Calculated properties

Within rev-vdW-DF2, dissociation of one (CH3)3CN ligand from adsorbed Mo((CH3)3CN)2(N(CH3)2)2, giving Mo((CH3)3CN)(N(CH3)2)2* and (CH3)3CN*, on Mo(321) at a CH3 precoverage of 5.4 nm⁻² (in-plane cell area 1.67 nm²) (remark: this method missed its lab check on clean surfaces' barriers; the barrier may be far too high, as the path may not begin at the reactant's lowest pose; the layer rearranges into a higher form than its reference, and a lower one may exist; the search may have missed a lower arrangement of the layer; no saddle was found on the path; the clean surface's value is doubtful) is found to have a change in energy of the proposed path's highest point on going from the clean to the covered surface, both measured from the gas of 3.35 eV.